With DFT-LDA, we obtain for Hf2 N1 O1 in R-3m, No. 166 a density of states within about 0.2 eV of the Fermi level of 0.360 states/eV per atom and a mean Fermi velocity of 7.655 10⁵ m/s. Calculations on C1 O4 Ti1 in Cmmm, No. 65 (constrained to the TiSiO4 lattice) with SCAN yield a density of states within about 0.2 eV of the Fermi level of 0.070 states/eV per atom. Calculations on In2GaAlSb4 in Pm with PET-OMat-S (machine-learned potential) yield a volume of 33 Å³/atom. With PET-OMat-S+D3(BJ) (machine-learned potential), we obtain for 1T-SnSe2 (-1% (0001) biaxial strain) an energy relative to the unstrained cell of 2.244 meV/atom and a mean in-plane stress, positive in tension of -1.460 GPa. Calculations on Bi1 Te3 Y1 in R3m, No. 160 with GLLB-SC yield a calculated band gap of 1.5 eV. Calculations on WC-type TaAs with DFT (PBEsol) yield a density of 12.45 g/cm³, a mean distance to the nearest neighbour of 2.606 Å, a lattice constant a of 3.375 Å, a lattice constant c of 3.459 Å and a mean distance from the As site to its 6 nearest neighbours of 2.606 Å. With r2SCAN meta-GGA, we obtain for WO2 in P21/c (on the lattice of ZrO2) a mean distance to the nearest neighbour of 2.082 Å and a mean distance from the W site to its 7 nearest neighbours of 2.156 Å. With PET-OMat-S (machine-learned potential), we obtain for C3 Ge3 Hf1 Pb5 in P3m1, No. 156 a volume of 24 Å³/atom.